Calculated properties

We ran r²SCAN on SrGa6 (P4/mmm) and found that its permittivity at 633 nm (ε1) is -3.7 and its permittivity at 633 nm (ε2) is 31.

We ran r²SCAN on BaAu$_4$Al$_8$Si (I4/mmm) and found that its electrons per atom (filled shells, Ba 5p) is 5.9, its band centre from the Fermi level (filled shells, Ba 5p) is -13.32 eV, its electrons per atom (filled shells, Au 5d) is 9.5, its band centre from the Fermi level (filled shells, Au 5d) is -6.07 eV, its electrons per atom (filled shells, Al 3p) is 2.2 and its band centre from the Fermi level (filled shells, Al 3p) is -3.78 eV.

When La$_2$MgSb$_2$ (P4/mbm) is calculated with r²SCAN+rVV10, the formation energy is -1.10 eV/atom.

When La$_2$Os$_2$Cl (P6$_3$/mmc) is calculated with r²SCAN+rVV10, the colour CIELAB (L*) is 68, the colour CIELAB (a*) is 0.00, the colour CIELAB (b*) is 2 and the colour CIELAB (C*) is 2.

We ran r²SCAN on ScHfFeIr (F$\bar{4}$3m) and found that its wavelength (dip in reflectance) is 660 nm and its reflectance (dip in reflectance) is 46 %.

We ran r²SCAN on VRh$_4$Zn$_2$In (P4/mmm) and found that its formation energy is -0.51 eV/atom.

We ran r²SCAN+rVV10 on BiPoI (P3m1) and found that its distance to the next valence band is 0.61 eV.

We ran r²SCAN on Ca$_3$Pd$_4$Ge$_2$ (C2/m) and found that its states at the Fermi level is 0.37 per eV per atom.

We ran r²SCAN on La$_2$Rh$_3$IrGe$_4$ (P$\bar{4}$m2) and found that its reflectance (450 nm) is 44 %, its reflectance (550 nm) is 44 %, its reflectance (633 nm) is 49 % and its reflectance (650 nm) is 51 %.

When Sr$_2$MgNi$_3$As$_4$ (P$\bar{4}$m2) is calculated with r²SCAN, the resistivity times mean free path along worst axis is 45.7 ×10⁻¹⁶ Ω m².

When SnV$_3$S$_6$ (P6$_3$/mcm) is calculated with r²SCAN, the magnetic moment is 0.00 μB/atom.

We ran r²SCAN on ScZrCoIr (F-43m) and found that its electrons per atom (filled shells, Ir 5d) is 8.0 and its band centre from the Fermi level (filled shells, Ir 5d) is -3.38 eV.